Zr3PtRhPdAlIn2 in Pm by GGA-PBEsol (remark: doubtful: the cell and its end members may not have kept one structure) => Zr<sub>3</sub>Rh<sub>2</sub>PdAlIn<sub>2</sub>–Zr<sub>3</sub>Pt<sub>2</sub>PdAlIn<sub>2</sub> mixing energy (Amm2 endmembers as reference) -7.772 meV/atom